Computed values

## cubic MgIn5O8 [F-43m, #216]
HSE06 results
remark: doubtful: it includes the strain energy of another functional's geometry
ΔEf: -1.72 eV atom⁻¹